RPBE//rev-vdW-DF2 gives the splitting of cyclo[CH(SiI)CHCHCHCH] into cyclo[CH(Si)CHCHCHCH] and atomic iodine on silicon-terminated MnP-type RhSi(011) (all species adsorbed, axes b < a < c) (remark: the saddle has no imaginary mode on a rigid slab) an activation barrier from the adsorbed reactant of 0.44 eV.
rev-vdW-DF2 predicts that the surface reaction CH3N(CH)CCHN(CH2)CH2* → CH3N(C)CCHN(CH2)CH2* + H* on the Ni-terminated δ-Ni2Si(100) surface (axes b < a < c) (remark: this method missed its lab check) has an activation barrier from the adsorbed reactant of 0.84 eV.
rev-vdW-DF2 predicts that the decomposition CH3CH2CHC* → CH3CHCHC* + H* over Al-terminated γ-TiAl(110) (remark: this method missed its lab check) has an activation barrier from the adsorbed reactant of 1.04 eV.
r²SCAN+rVV10//rev-vdW-DF2 gives the elementary step SiClN(CH3)2* + * → SiN(CH3)2* + Cl* on tetragonal MoSi2(112) with Si termination (remark: the same calculation in rev-vdW-DF2 missed its lab check) an activation barrier from the adsorbed reactant of 0.55 eV.
r²SCAN+rVV10//rev-vdW-DF2 predicts that CH2OH* → CHOH* + H* on Ru(10-15) (remark: the same calculation in rev-vdW-DF2 missed its lab check) has an activation barrier from the adsorbed reactant of 0.51 eV.
r²SCAN+rVV10//rev-vdW-DF2 predicts that Hf(NH2)Cl3(a) → Hf(NH2)Cl2(a) + Cl(a) on HfN(100)-Hf/N (remark: the same calculation in rev-vdW-DF2 missed its lab check; the program warned about an electronic state) has an activation barrier from the adsorbed reactant of 1.14 eV.
rev-vdW-DF2 gives the reaction HiPr-amd* → iPr-amd* + H* on Cu(111) (HiPr-amd: N,N'-diisopropylacetamidine, iPr-amd: N,N'-diisopropylacetamidinate) (remark: this method missed its lab check) an activation barrier from the adsorbed reactant of 0.94 eV and an energy of the transition state relative to the gas-phase reactant of -0.13 eV.
optB88-vdW//rev-vdW-DF2 predicts that the reaction SiFI3* → SiI3* + F* on Ru/Si-terminated CsCl-type RuSi(110) (remark: the same calculation in rev-vdW-DF2 missed its lab check; only an estimate, as no saddle converged; further bonds break past the saddle) has an activation barrier from the adsorbed reactant of 0.44 eV and an energy of the transition state relative to the gas-phase reactant of -0.69 eV.